{"formula": "SnZrSSe₃", "sg": "Cm, #8", "case": "nanosheet, 2 layers", "xc": "LDA", "remark": "doubtful", "electron affinity [eV]": 5.53}
{"formula": "GeCrTe₃", "case": "nanosheet", "xc": "PBE", "electron affinity [eV]": 4.60}